Simulation summary

[PBEsol+DMFT at 600 K with a fixed double counting] Hf4CrFeAl6 (space group P-3m1), double counting: fixed, bands: pbesol, kelvin: 600: magnetic ions' share of the states at the poorer edge of the gap by DMFT, taken as 0 if there is no gap or a wide band sets it = 0.00 %
[PBEsol] MgSc2S4 (space group No. 12): net magnetic moment = 0.00 μB/atom
[r²SCAN] Na2Mg3Pb2 (space group No. 12): formation energy = -0.19 eV/atom
[r²SCAN] NdVSbO (space group No. 129): density = 6.76 g/cm³
[r2SCAN+rVV10] B14Se5 (space group No. 11): shear modulus = 63 GPa, Young's modulus = 153 GPa
[r²SCAN] MoAl4C3 (space group P63/mmc): formation energy = 0.05 eV/atom
[r2SCAN+rVV10] (111)-oriented Y2Rh3AuHg2 surface (space group No. 47): surface energy = 1.64 J/m2
[r²SCAN] AlGe3N5 (space group No. 12): calculated band gap = 1.91 eV